Simulation summary

Formula  Symmetry  Method  Formation energy [eV per atom]
Rb2AgAuCl5F  Fmm2  GGA-PBEsol  -1.2